Computed values

We ran DFT (r2SCAN) on rhombohedral K2Os2O9 (potassium osmium oxide) [R-3, no. 148] and found that its volume is 17.0 Å^3/atom.
We ran DFT (r2SCAN) on orthorhombic Ba2Ir2Cd intermetallic [Immm, no. 71] and found that its volume is 26.4 Å^3/atom.
When orthorhombic LaNiIr4 intermetallic [Cmmm, no. 65] is calculated with DFT (r2SCAN), the volume is 17.0 Å^3/atom.
When orthorhombic Pb3EuS4 (lead europium sulfide) [Cmmm, no. 65] is calculated with r2SCAN+rVV10, the volume is 26.1 Å^3/atom.